Simulation summary

## reaction RhO(Cp)* → Rh(Cp)* + O* on Rh(211)
harmonic transition-state theory on rev-vdW-DF2 results
remark: this method missed its lab check on barriers; the barrier may be far too high, as the path may not begin at the reactant's lowest pose
log10(k_rev/s⁻¹) at 300 °C, per site at unit coverages: 7.8

## SiHCl(ads) → SiH(ads) + Cl(ads) on the Mo(111) surface
harmonic transition-state theory on rev-vdW-DF2 results
remark: this method missed its lab check on barriers; no saddle, as the path falls straight to the products; a reactant or product has no intact minimum
log10(k_rev/s⁻¹) at 300 °C, per site at unit coverages: -2.2

## decomposition of surface-bound Nb(CH2) to Nb* and CH2* on Si-terminated NbSi2 (10-12)
harmonic transition-state theory on optB88-vdW//rev-vdW-DF2 results
remark: the same calculation in rev-vdW-DF2 missed its lab check on barriers; the surface itself rearranges
log10(k_rev/s⁻¹) at 300 °C, per site at unit coverages: 7.1

## reaction Ru(Me-amd)(CO)* → Ru(CO)* + Me-amd* on Ru(10-11), Me-amd: N,N'-dimethylacetamidinate
harmonic transition-state theory on optB88-vdW//rev-vdW-DF2 results
remark: the same calculation in rev-vdW-DF2 missed its lab check on barriers
log10(k_rev/s⁻¹) at 300 °C, per site at unit coverages: 7.9

## the reaction SiI* + H* → HI* + Si* on Si-terminated tetragonal MoSi2(112)
harmonic transition-state theory on RPBE//rev-vdW-DF2 results
remark: only an estimate, as no saddle converged
log10(k_rev/s⁻¹) at 300 °C, per site at unit coverages: 10.8

## Br2* ⟶ 2 Br* on Al3Ti(110) with Al termination
harmonic transition-state theory on rev-vdW-DF2 results
remark: this method missed its lab check on barriers; no saddle, as the path falls straight to the products; a reactant or product has no intact minimum
log10(k_rev/s⁻¹) at 300 °C, per site at unit coverages: -6.7

## reaction HI* + O* → OH* + I* on Si-terminated MnP-type RhSi(011) (axes b < a < c)
harmonic transition-state theory on r2SCAN+rVV10//rev-vdW-DF2 results
remark: the same calculation in rev-vdW-DF2 missed its lab check on barriers; probably too high; no saddle, as the path falls straight to the products
log10(k_rev/s⁻¹) at 300 °C, per site at unit coverages: -7.8

## reaction Al(CH3)3Cl* + TiCpCl2* → Ti(CH3)CpCl2* + Al(CH3)2Cl* on Al-terminated γ-TiAl(110)
harmonic transition-state theory on RPBE//rev-vdW-DF2 results
remark: may include the slab's own magnetism; only an estimate, as no saddle converged
log10(k_rev/s⁻¹) at 300 °C, per site at unit coverages: 10.5

## the reaction Mo(NH2)I* → MoI* + NH2* on Mo/N-terminated β-Mo2N(001)
harmonic transition-state theory on optB88-vdW//rev-vdW-DF2 results
remark: the same calculation in rev-vdW-DF2 missed its lab check on barriers
log10(k_rev/s⁻¹) at 300 °C, per site at unit coverages: 9.8

## the reaction BH2N(C(CH3)(NCH3))(CH3)* → Me-amd* + BH2* on Ir(111), Me-amd: N,N'-dimethylacetamidinate
harmonic transition-state theory on r2SCAN+rVV10//rev-vdW-DF2 results
remark: the same calculation in rev-vdW-DF2 missed its lab check on barriers; only an estimate, as no saddle converged; further bonds break past the saddle
log10(k_rev/s⁻¹) at 300 °C, per site at unit coverages: 6.1
log10 of the reaction probability per gas-surface collision at 300 °C: 0.0

## CH3C(O)CHC(CH2)O* dissociation to CH3C(O)CHCCH2* + O* on Si-terminated PtSi(011) (cell axes ordered b < a < c)
harmonic transition-state theory on r2SCAN+rVV10//rev-vdW-DF2 results
remark: the same calculation in rev-vdW-DF2 missed its lab check on barriers; the surface itself rearranges
log10(k_rev/s⁻¹) at 300 °C, per site at unit coverages: 2.5

## SiI2(CH3)2(ads) → SiI(CH3)2(ads) + I(ads) on the Cu(111) surface
harmonic transition-state theory on optB88-vdW//rev-vdW-DF2 results
remark: the same calculation in rev-vdW-DF2 missed its lab check on barriers; an adsorbate has partly split
log10(k_rev/s⁻¹) at 300 °C, per site at unit coverages: -2.0